First-principles data

| crystal | symmetry | method | result |
|---|---|---|---|
| Ba2PdPt2B2 | Cmcm | r2SCAN | ρ_calc 10.04 g cm⁻³; energy relative to competing phases 172 meV atom⁻¹; energy of cohesion 5.09 eV/atom; Fermi-level density of states 0.41 per eV per atom |
| PbFe2O4 | P6_3 | r2SCAN+U | ρ_calc 5.31 g cm⁻³; energy relative to competing phases 77 meV atom⁻¹ |
| TlLuOS | R-3m | r2SCAN+rVV10 | ρ_calc 8.72 g cm⁻³; energy of cohesion 5.53 eV/atom |
| Cu2MoS4 | I-42m | PBE | ρ_calc 3.35 g cm⁻³; energy relative to competing phases 30 meV atom⁻¹; energy of cohesion 4.12 eV/atom |